Simulation summary

r2SCANh gives Cu16B15PS32 (P-4) a computed band-gap energy of 1.40 eV.